formula & symmetry & system & method & result \\
\hline
beta-lithium aluminide & Fd$\bar{3}$m & under biaxial strain of -1% in the (001) plane & r²SCAN & ρλ along the c-axis 36.66 10⁻¹⁶ Ω m²; energy difference ΔE with respect to the unstrained lattice 0.766 meV/atom; average in-plane stress (tensile positive) -0.813 GPa \\
tantalum carbide (TaC) & P$\bar{6}$2m & in the TaN lattice & r²SCAN & ρλ along the c-axis 10.77 10⁻¹⁶ Ω m² \\
AlB2-type zirconium diboride & P6/mmm & - & PBE & ρλ along the c-axis 24.59 10⁻¹⁶ Ω m² \\
rutile-type ruthenium dioxide & - & ε$_{biax}$ = +3% in the (001) plane, all other strains zero & PBEsol & ρλ along the c-axis 11.18 10⁻¹⁶ Ω m²; energy difference ΔE with respect to the unstrained lattice 31.32 meV/atom; average in-plane stress (tensile positive) 15.01 GPa \\
Pt$_2$Al$_3$ & P$\bar{3}$m1 & - & r²SCAN & ρλ along the c-axis 28.93 10⁻¹⁶ Ω m² \\
low-temperature LaIr$_2$Si$_2$ & - & - & PBEsol & ρλ along the c-axis 11.12 10⁻¹⁶ Ω m² \\
Sc$_2$Si & P6$_3$/mmc & in the Sc$_2$Al lattice & PBEsol & ρλ along the c-axis 6.205 10⁻¹⁶ Ω m² \\
hexagonal tungsten carbide & P$\bar{6}$m2 & - & PBE & ρλ along the c-axis 29.90 10⁻¹⁶ Ω m² \\